| crystal | symmetry | system | theory | V/N [Å³/atom] |
|---|---|---|---|---|
| Cd4SnGeO8 | C2/m | +0.5% biaxial strain in the (010) plane | MACE-MPA-0 (machine-learned potential) | 14.0 |
| RhPt3 | P4/mmm | - | DFT (PBEsol) | 14.6 |